First-principles data

HSE predicts that hcp elemental ruthenium (P63/mmc, #194) (ε_[1-100] = -2%, uniaxial) (remark: doubtful) has a strain-induced change in total energy of 10.46 meV/atom.
optPBE-vdW gives CaTlInBr3Cl (Cm) an average electron effective mass of 0.59 m0.